CaRhCoP2 (I-4m2, No. 119), +3% shear deformation between [110] and [001]; MACE-MPA-0 (machine-learned potential); lowest optical phonon at the zone centre (negative if imaginary): 115.5 cm⁻¹
Sr2Au2InAg (P1, No. 1); PET-OMAD-S (machine-learned potential); highest zone-centre vibration of the computed cell: 146.3 cm⁻¹; energy of mixing from SrAuAg and SrAuIn in the C2/m structure: 12.09 meV/atom